Computed values

- (010)-oriented ZnHgMg2Se4 surface in Cm, 4.2 Å slab: DFT (PBEsol) ionization energy 6.06 eV
- (10-10)-oriented Mg6S3Te2Se surface in P31m, 19.2 Å slab: PBEsol+D3(BJ) ionization energy 5.89 eV
- CaCo2As2 in I4/mmm: PET-OMat-S (machine-learned potential) cell volume per atom 16.5 Å^3/atom
- L21 SnCo2Ti: r2SCAN meta-GGA magnetization M 0.50 μB/atom [measured: saturation moment per atom 0.482 μB (L2_1)]
- Al2Ag3Ni3 in Pmm2, point defect Cd_Al (site 1 of 2), 25% Cd-doped: DFT (PBE) electronic density of states near the Fermi level (within about 0.4 eV) 0.615 states/eV per atom
- m-hafnia, point defect Y_Hf, 1/8 substitution: r2SCAN meta-GGA total spin magnetic moment of the cell 1 μ_B, largest local magnetic moment (spin contribution) 0.161 μ_B
- (010)-oriented MoNbZr2C4 surface in C2/m, 8.0 Å slab: MACE-MPA-0 (machine-learned potential) surface energy 2.69 J/m²
- CoCu in R-3m, (11-20) surface, 8.6 Å film: DFT-LDA vacuum work function 4.83 eV
- Li2ReCl6, neutral Re-on-Li antisite in a sheet, 36-atom cell: DFT (PBE) height difference Δz between the highest and lowest atoms 2.791 Å, average outward movement of the atoms coordinating the defect site -0.134 Å, max. displacement of host atoms 0.214 Å
- (11-20)-oriented magnesium silicon nitride surface in R3m, 9.2 Å slab: DFT (PBEsol) surface energy 1.03 J/m²
- WTaSTe3 in Pm: MACE-MPA-0 (machine-learned potential) Debye temperature from elastic constants 147.1 K
- (11-20)-oriented Sn2NaAs2 surface in R-3m, 4.1 Å slab: DFT (PBE) vacuum work function 4.22 eV
- Bi3SbTe6 in Cm, 2D sheet, 1L: DFT-LDA ionization energy 5.41 eV
- Bi2MnTe4 in R-3m, 2D sheet, 2-layer slab: optB88-vdW electron affinity χ 4.05 eV
- Al3P2As in Cm: PET-MAD-S 1.6+D3(BJ) (machine-learned potential) E_form -0.67 eV per atom
- VMnC in I-4m2, (100) surface, 5.9 Å film: DFT (PBEsol) (remark: doubtful) vacuum work function 4.63 eV